{"compound": "otherwise bare Si(001)-2×1 surface with a full top layer of P atoms", "system": "neutral S atom on Si's site, lateral cell area of 2.36 nm²", "method": "r²SCAN+rVV10", "remark": "this method missed its lab check; includes a rearrangement of the surface; may include the trapping of the dopant's carrier", "E_seg(9→2), negative = favourable [eV]": -0.71, "ΔE_seg (L9 → L3, trough site between dimer rows), <0 favourable [eV]": -0.04}
{"compound": "the reaction Rh(hfac)(CO)2* → Rh(CO)2* + hfac* on Rh(211) precovered with 10.1 H per nm²", "system": "1.78 nm² cell, hfac: hexafluoroacetylacetonate", "method": "harmonic transition-state theory on RPBE//rev-vdW-DF2", "remark": "the barrier may be far too high, as the path may not begin at the reactant's lowest pose; DFT didn't follow the whole path; may be too fast, as any rise to the separated fragments isn't counted; the reactant is unbound in this method, so this means little", "base-10 logarithm of the forward reaction rate constant in s⁻¹ at 200 °C": 7.0, "base-10 logarithm of the forward reaction rate constant in s⁻¹ at 300 °C": 8.2, "base-10 logarithm of the forward reaction rate constant in s⁻¹ at 400 °C": 9.0}
{"compound": "alpha-GaN", "system": "defect pair of a Ga vacancy and a substitutional Zn impurity at the Ga site, charge -1, spin 3/2, about C1 symmetry, nucleus: Zn with 4 N at 1.97 to 2.04 Å, part of the defect, 1.97 Å from the atom with the most spin", "method": "DD-PBE0 on HSE06 geometries", "CQ(⁶⁷Zn) [MHz]": 10.0, "net spin within the atom's Voronoi cell [electrons]": 0.011}
{"compound": "(101) surface of α-cristobalite SiO2 with 4.9 Q³ silanols per nm²", "system": "reaction Ga-O-H* + ZrCl4 → Ga-O-ZrCl3* + HCl (next cycle's ligand exchange; following O-H* + GaMe3 → O-GaMe2* + CH4 and then O-GaMe2* + H2O → O-GaMe(OH)* + CH4 and then O-GaMe(OH)* + H2O → O-Ga(OH)2* + CH4; the grafted Ga is bonded to one O and one OH of the surface), lateral cell size 1.63 nm²", "method": "RPBE//r²SCAN+rVV10", "remark": "r2SCAN+rVV10 missed its lab check on barriers; the starting surface has a lower form", "ΔE‡ relative to the adsorbed reactants [eV]": 0.87, "ΔE‡ relative to separated reactants [eV]": 0.51, "reverse barrier from the adsorbed products [eV]": 0.04, "overall activation energy (maximum energy increase from any state to any later state, including desorption) [eV]": 0.87}
{"compound": "tetragonal (P42/nmc) Hf0.5Zr0.5O2 with C on 1.56% of the anion sites and compensating vacancies on 1.56% of the O sites", "system": "stress-free, one quasi-random Hf16Zr16CO62 cell", "method": "DFT (LDA)", "remark": "the same calculation in r2SCAN+rVV10 missed its lab check", "E − E_Pca2_1 [meV per formula unit]": 12.2}
{"compound": "β-Si3N4(0001) surface with 6.0 NH2/nm² and 6.0 NH/nm²", "system": "reaction N-Si(NCO)3* + NH3 → N-Si(NCO)2(NH2)* + HNCO (co-reactant's ligand exchange; following N-H* + Si(NCO)4 → N-Si(NCO)3* + HNCO; the grafted Si is bonded to one NH of the surface), lateral cell size 1.50 nm²", "method": "transition-state theory on RPBE//r²SCAN+rVV10", "remark": "r2SCAN+rVV10 missed its lab check on barriers; a higher saddle may lie on the way", "base-10 logarithm of the forward reaction rate (s⁻¹ per vacant site) for the gaseous reactant at 1 Torr and 100 °C": -10.3, "base-10 logarithm of the forward reaction rate (s⁻¹ per vacant site) for the gaseous reactant at 1 Torr and 200 °C": -7.9, "base-10 logarithm of the forward reaction rate (s⁻¹ per vacant site) for the gaseous reactant at 1 Torr and 300 °C": -6.4, "base-10 logarithm of the forward reaction rate (s⁻¹ per vacant site) for the gaseous reactant at 1 Torr and 400 °C": -5.3}
{"compound": "a-In-Zn-O (cation ratio In:Zn = 1:2)", "system": "Zn atom (bonded to 4 O; 3.22 Å from the defect) at an O vacancy (charge 0; the missing O was bonded to 3 Zn; nearest metals Zn at 1.5 Å, Zn at 1.7 Å, Zn at 1.7 Å, Zn at 2.9 Å and Zn at 3.2 Å)", "method": "HSE06 on r²SCAN geometries", "remark": "such values missed their lab check; a learned potential made the glass", "⁶⁷Zn quadrupole coupling C_Q (eQV_zz/h) [MHz]": 31.3}
{"compound": "gas-phase reaction GeCl2I2 + HI → GeClI3 + HCl", "method": "CCSD(T)//ωB97X-D3(BJ)", "heat of reaction ΔH at 298 K [kJ/mol]": -12.5}
{"compound": "amorphous In-Zn oxide (In:Zn = 2:1)", "system": "O atom (bonded to 1 In and 3 Zn; 3.86 Å from the defect) at interstitial H (charge -1; as a hydroxyl; nearest metals In at 2.4 Å, In at 2.5 Å, Zn at 2.6 Å, In at 2.7 Å and In at 2.8 Å)", "method": "HSE06 on r²SCAN geometries", "remark": "such values missed their lab check; a learned potential made the glass; it may ionize in a larger cell; metals trap two of the electrons, and in HSE06 such forms are almost never as stable as charge +1; includes a lasting rearrangement of the glass", "¹⁷O quadrupole coupling constant (C_Q) [MHz]": 2.52}
{"compound": "zinc-blende SiC (3C, F-43m) with 3.12% S substitution on the Si sublattice (1.5×10²¹ dopants/cm³)", "system": "without spin-orbit coupling, r2SCAN cell size and shape kept as before doping, periodically spaced neutral dopants, local point group 3m", "method": "HSE06 on r²SCAN geometries", "remark": "not checked against measurements; one dopant per cell can't show mixed charge states", "number of free carriers per dopant atom in the host bands": 0.00}
{"compound": "short-circuited metal-insulator-metal stack (metal: Pt(111), insulator: wurtzite AlN(0001))", "system": "8 cation planes thick, fcc Pt strained to fit the film, abrupt single-domain model, with 2/3 N added for each outermost cation at its top interface, polarized away from the top interface", "method": "HSE06 band edges on the r²SCAN+rVV10 line-up", "remark": "this method missed its lab check; an electrode reconstructed", "electron SBH at the interface on the tail side of the polarization vector [eV]": 3.84, "electron injection barrier at the electrode to which the polarization points [eV]": 3.59, "hole barrier height for polarization directed away from the interface [eV]": 1.82, "Schottky barrier for holes ΦBp (P toward the contact) [eV]": 2.07}
{"compound": "Ru(CH2CHCHCH2)(CO)3* fragmentation step giving Ru(CH2CHCHCH2)(CO)2* + CO* on an Ru(0001) slab", "method": "harmonic transition-state theory on r²SCAN+rVV10//rev-vdW-DF2", "remark": "the same calculation in rev-vdW-DF2 missed its lab check on barriers; a ligand is bound by another atom than usual", "base-10 logarithm of the forward reaction rate constant in s⁻¹ at 200 °C": 6.1, "base-10 logarithm of the forward reaction rate constant in s⁻¹ at 300 °C": 7.5, "base-10 logarithm of the forward reaction rate constant in s⁻¹ at 400 °C": 8.5}
{"compound": "elementary step HCOOH(ad) → COOH(ad) + H(ad) on acac-modified Ir(111) (ligand density 1.9 nm⁻²)", "system": "1.61 nm² cell, acac: acetylacetonate", "method": "harmonic transition-state theory on r²SCAN+rVV10//rev-vdW-DF2", "remark": "the same calculation in rev-vdW-DF2 missed its lab check on clean surfaces' barriers; any barrier to entering the layer is left out", "log10 of the reactive sticking probability at 300 °C, assuming no blocking by the layer": -0.4}
{"compound": "aqueous scission of the yttrium–oxygen bond in YF2(H2O)-OY(OH)2(H2O) (a molecular model for Y2O3) by HF in the presence of H3O⁺", "system": "with 3 extra waters treated explicitly, 1 mol L⁻¹ preassembled etchant, metal first coordinates the incoming group", "method": "r²SCAN-D4/SMD//B3LYP-D4", "remark": "this method missed its lab check; the change with temperature is unreliable; the metal has fewer neighbors than in many solids, so may react far more easily than its film; the metal may hold too few waters; ωB97M-V's barriers on metals are below measured ones; forms with a further bridge, which can be much lower, were left out", "log10 k (Eyring, per bond, k in s⁻¹, 80 °C, 1 M preassociated etchant)": 6.4}
{"compound": "single Zn atom adsorbed on clean RuAl(110)", "method": "transition-state theory on rev-vdW-DF2", "remark": "the same calculation in r2SCAN+rVV10 missed its lab check on barriers", "adatom hop rate per path along the easy diffusion direction at 25 °C [s⁻¹]": 4.8e+07, "adatom hop rate per path along the easy diffusion direction at 100 °C [s⁻¹]": 4.9e+08, "adatom hop rate per path along the easy diffusion direction at 250 °C [s⁻¹]": 7e+09, "adatom hop rate per path along the easy diffusion direction at 400 °C [s⁻¹]": 3e+10}
{"compound": "H2O adsorbed on the AlCl-precovered (3.0 nm⁻²), Al/Rh-terminated RhAl(110) surface", "system": "lateral cell area: 1.01 nm²", "method": "rev-vdW-DF2", "remark": "this method missed its lab check on clean surfaces; the search may have missed a lower arrangement of the layer", "ΔE_ads (negative for stable adsorption) [eV]": -0.69, "ΔΔE_ads vs. clean surface (positive = weaker binding) [eV]": -0.16}
{"compound": "gaseous SiBr(OMe)", "system": "name: bromo(methoxo)silicon", "method": "binary-encounter-Bethe (BEB) theory on G0W0 levels//ωB97X-D3(BJ)", "remark": "not checked against measurements", "electron-impact ionization rate constant (Maxwellian EEDF, Te = 2 eV) [m³/s]": 4.1e-16, "electron-impact ionization rate constant (Maxwellian EEDF, Te = 3 eV) [m³/s]": 3.2e-15, "electron-impact ionization rate constant (Maxwellian EEDF, Te = 5 eV) [m³/s]": 2e-14, "electron-impact ionization rate constant (Maxwellian EEDF, Te = 10 eV) [m³/s]": 9.4e-14}
{"compound": "aqueous wet-etch step in which two HF together break the Zr-O bond of the ZrO2 model Zr(OH)3-OZr(OH)3", "system": "with 3 extra waters treated explicitly, 1 mol L⁻¹ preassembled etchant, metal first coordinates the incoming group", "method": "ωB97M-V/SMD//B3LYP-D4", "remark": "this method missed its lab check; includes the metal's uptake of water; the metal may hold too few waters; forms with a further bridge, which can be much lower, were left out", "ΔG‡(TS1) vs. separated reactants (Zr–F formation, 25 °C) [kJ/mol]": -66.6, "relative free energy of the bond-intact second intermediate bearing a new non-aqua ligand on the metal (25 °C, sum of isolated reactants set to zero) [kJ/mol]": -139.4, "free energy of the Zr–F bond-forming transition state TS3 relative to the isolated reactants at 25 °C [kJ/mol]": -107.0, "ΔG of INT3 vs. separated reactants (bond intact, new ligand other than H2O on the metal, 25 °C) [kJ/mol]": -184.7}
{"compound": "the gas-phase abstraction B(CH3)3 + OH → B(CH2)(CH3)2 + H2O", "method": "transition-state theory with Eckart tunneling on PW6B95-D3(BJ)//ωB97X-D3(BJ)", "log10 of the high-pressure-limit rate constant (cm³ molecule⁻¹ s⁻¹) at 100 °C": -11.2, "log10 of the high-pressure-limit rate constant (cm³ molecule⁻¹ s⁻¹) at 200 °C": -11.4, "log10 of the high-pressure-limit rate constant (cm³ molecule⁻¹ s⁻¹) at 300 °C": -11.5, "log10 of the high-pressure-limit rate constant (cm³ molecule⁻¹ s⁻¹) at 400 °C": -11.5}
{"compound": "β-Ga2O3 (C2/m) with Y on 1.67% of the Ga sites (6.3×10²⁰ cm⁻³)", "system": "periodic array of neutral dopants, site beside 6 O, at the undoped r2SCAN lattice, no spin-orbit coupling", "method": "TASK on r²SCAN geometries", "remark": "the same calculation in HSE06 missed its lab check", "calculated shift in bandgap energy from the undoped to the doped crystal (host-like band edges) [eV]": 0.066}
{"compound": "a-Ga-Zn-O (cation ratio Ga:Zn = 1:2)", "system": "Zn atom (bonded to 4 O; 3.41 Å from the defect) at interstitial H (charge +1; as a hydroxyl; nearest metals Ga at 2.5 Å, Zn at 2.5 Å, Zn at 2.8 Å, Ga at 3.0 Å and Zn at 3.3 Å)", "method": "HSE06 on r²SCAN geometries", "remark": "such values missed their lab check; a learned potential made the glass; includes a lasting rearrangement of the glass", "⁶⁷Zn quadrupole coupling C_Q (eQV_zz/h) [MHz]": 40.3}
{"compound": "monoclinic-phase HfO2 (-111), bare prior to replacing O with 2 Cl (5.3 per square nanometre)", "system": "recoil ejection of HfCl3 from the surface, single trajectory, 1.694 eV kick to the whole HfCl3 group along the outward normal (3 Hf-Cl surface bonds, Hf 1.59 Å below the topmost atom), 1.31 nm² cell at 0 K, fragment taken as the kicked atoms with the ligands they carried, less any lost on the way", "method": "r²SCAN molecular dynamics", "remark": "may be off, as the trajectory didn't conserve energy well", "largest surface-ward force on the departing fragment [eV/Å]": 2.28, "fragment rise at F_max [Å]": 0.69}
{"compound": "4H-SiC", "system": "defect pair of the F interstitial and a substitutional Ti impurity at the Si site, 4H polytype, charge 0, spin 1/2, on the quasi-cubic site of Si, about Cs symmetry, nucleus: C with 4 Si at 1.86 to 1.89 Å, 3.89 Å from the atom with the most spin, mean of 2 alike", "method": "r²SCAN on HSE06 geometries", "remark": "this charge is never the stable one; in a test radical the isotropic part was over 25% off the all-electron value", "A_iso(¹³C) [MHz]": 15.4, "b(¹³C) (where A∥ = a + 2b) [MHz]": 1.02}
{"compound": "a-In-Ga-O (cation ratio In:Ga = 1:2)", "system": "O atom (bonded to 1 In and 2 Ga; 2.64 Å from the defect) at an O vacancy (charge +2; the missing O was bonded to 1 In and 2 Ga; nearest metals Ga at 1.7 Å, Ga at 2.0 Å, In at 2.5 Å, Ga at 3.0 Å and Ga at 3.0 Å)", "method": "HSE06 on r²SCAN geometries", "remark": "such values missed their lab check; a learned potential made the glass", "¹⁷O quadrupole coupling constant (C_Q) [MHz]": 5.81}